DFT results

bimolecular gas-phase insertion step SiF₂ + MoBr₄ → Mo(SiBrF₂)Br₃ by ωB97X-D3(BJ) -> Hirshfeld charge on the Mo in the product 0.41 e, Hirshfeld charge on the Si in the product 0.29 e